With MEAM (force field), we obtain for Mn2Fe3 (space group Fmmm) (+2.4% uniaxial strain along [010]) a strain energy of 3.976 meV per atom and a σ (uniaxial, tension positive) of 4.447 GPa.